First-principles data

1. ZnAlPS, (11-20) film, about 13 Å thick (on the ordered crystal's own axes), with As for the outermost P: DFT-LDA CBM depth below vacuum 4.13 eV
2. Sr₃ScRhO₆ [R-3c, #167], point defect In_{Sr}, 1 of 12 replaced: r2SCAN+D3(BJ)-ATM net spin magnetization integrated over the cell 1 μ_B, maximum local spin moment 0.209 μ_B
3. Ag₁₅In₄Bi [P4/mmm, #123], point defect V_{In}[0] (site 2 of 2), 40 atoms/cell: mBEEF electronic density of states near the Fermi level (within about 0.4 eV) 0.302 states/eV per atom
4. Ti₃Rh₄Au [R-3m, #166], point defect V_{Au}[0], 32 atoms/cell: r2SCAN+SOC electronic density of states near the Fermi level (within about 0.4 eV) 0.686 states/eV per atom
5. Cr₂Co₅Ir [I4/mmm, #139]: MACE-MPA-0 (machine-learned potential) Debye temperature from elastic constants 532.5 K
6. FeNi2 [P-62m], neutral Fe vacancy (site 1 of 2), 27-atom cell, Fe-rich: r2SCAN+rVV10 energy of formation 1.48 eV
7. Mg4PtCu [I422]: r2SCAN+D3(BJ)-ATM average volume per atom 17.9 Å³ per atom
8. Sr₉In₃O₂ [P-3m1, #164], point defect Inᵢ[0], 28-atom simulation cell, with respect to the elemental phases: vdW-DF3-opt1 (remark: doubtful: it includes the strain energy of another functional's geometry) energy of formation 1.92 eV
9. Ag₄SnSe₅ [I4/m, #87], (001) slab, film thickness 5.5 Å: HISS computed electronic band gap 0.00 eV
10. Ba₂CaUO₆ [P2₁/c, #14]: HSEsol computed electronic band gap 4.19 eV
11. Zr₃IrGa₅ [P31m, #157], point defect V_{Ga}[0] (12-fold site), 27 atoms/cell: HISS electronic density of states near the Fermi level (within about 0.4 eV) 0.264 states/eV per atom
12. Sr₂ZnO₂I₂ [C2/m, #12]: r2SCANh computed maximum bandgap in the neighbourhood of the Fermi energy 4.532 eV, computed gap between the highest occupied and lowest unoccupied levels 4.532 eV
13. MgHfTiO5 [Cmc21]: GGA-PBEsol strong-absorption onset (α = 10 μm⁻¹) 3.734 eV, reflectivity R(λ = 589 nm) 15.12 %, n(589 nm) 2.273, Im(ñ) at 589 nm 0.000, n(193 nm) 2.473
14. Ga₂AlN₂P [Imm2, #44], (100) slab, film thickness 6.8 Å: r²SCAN E_surf 1.07 J/m2
15. NbWS4 [R3m]: r2SCAN+D3(BJ) electronic density of states near the Fermi level (within about 0.4 eV) 0.354 states/eV per atom
16. RbMnI₃ [P-1, #2], point defect Br_{I} (4-fold site), 1 of 18 replaced: HSE computed maximum bandgap in the neighbourhood of the Fermi energy 4.436 eV, computed gap between the highest occupied and lowest unoccupied levels 4.436 eV, net spin magnetization integrated over the cell 0.000 μ_B, maximum local spin moment 4.594 μ_B
17. Co3O4 [Fd-3m], neutral Li interstitial, 28-atom cell: PBEsol0 net spin magnetization integrated over the cell 1 μ_B, maximum local spin moment 2.511 μ_B
18. SrCa5Mg4 [P4/mmm], (110) surface, 5.6 Å film: GGA-PBEsol E_surf 0.56 J/m2
19. Hf₃Ti₂TaN₆ [C2/m, #12], (010) slab, film thickness 4.7 Å: HSE computed electronic band gap 0.00 eV
20. In₃Te [P4/mmm, #123], (110) slab, film thickness 8.3 Å: r²SCAN E_surf 0.27 J/m2
21. Pt [Fm-3m], Mo substituting for Pt, 1 in 27: GGA-PBEsol (remark: doubtful) ΔE_sub -1.68 eV
22. Nb4O5 [P42/nmc], Hf substituting for Nb, 1 in 16: PET-MAD-S 1.6 (machine-learned potential) ΔE_sub -1.52 eV
23. MgCdZnO3 [C2/m], Ca substituting for Mg, 1 in 6: HSE (remark: doubtful: it includes the strain energy of another functional's geometry) ΔE_sub -0.58 eV
24. Sn₂Ge₂SeTe₃ [R3m, #160], point defect Bi_{Ge} (next to 3 Se and 3 Te), 1 of 8 replaced: GGA-PBEsol ΔE_sub 0.29 eV
25. Hf₃S₄Te₂ [C2/m, #12]: PET-MAD-S 1.6 (machine-learned potential) (remark: doubtful: it includes the strain energy of another functional's geometry) formation energy per atom -1.54 eV atom⁻¹
26. CuSn₂Sb₃ [Cc, #9], point defect Ge_{Sn} (site 2 of 2), 1 of 12 replaced: r²SCAN electronic density of states near the Fermi level (within about 0.4 eV) 0.125 states/eV per atom
27. Rb₂IrO₂F₄ [C2/m, #12], (110) slab, film thickness 10.3 Å: HSE CBM depth below vacuum 3.56 eV
28. TaVCr₂W₂Mo₂ [P-4m2, #115]: MACE-MPA-0 (machine-learned potential) enthalpy of mixing ΔH_mix from the P-4m2 end members TaVW₄Mo₂ and TaVCr₄Mo₂ 28.86 meV atom⁻¹
29. Ag₄CdHgBr₈ [Amm2, #38]: M06 computed electronic band gap 3.21 eV
30. scandium(III) sulfide [Fddd, #70], vanadium-for-scandium substitution (site 1 of 2), 1 of 16 replaced: GGA-PBEsol net spin magnetization integrated over the cell 2 μ_B, maximum local spin moment 1.538 μ_B
31. Y₆CoCu₅ [Immm, #71]: r²SCAN unit-cell parameter a 4.866 Å, lattice parameter b 6.879 Å, unit cell dimension c 14.59 Å, ρ_calc 6.191 g/cc, mean nearest-neighbor separation 2.946 Å, separation of the closest pair of atoms 2.924 Å
32. Ti₂Pt₉In [P4/mmm, #123], point defect V_{Pt}[0] (site 4 of 4), 24 atoms/cell: DFT-LDA electronic density of states near the Fermi level (within about 0.4 eV) 0.439 states/eV per atom